1. monoclinic HfO2, ruthenium incorporated on the hafnium sublattice, net magnetization 0 μB (q = -2), 1 μB (q = -3): DFT-HSE06 (remark: a lower electronic state was found; one charge is never the lowest (negative U); the host also self-traps holes; such energies were too low in their lab check) vertical emission energy if radiative (hole capture at charge -3) 2.70 eV